Computed values

Q: What does DFT (PBE) give for monoclinic Pb2CdF6 [P2_1/c, #14]?
A: The magnetization M is 0.00 Bohr magnetons per atom.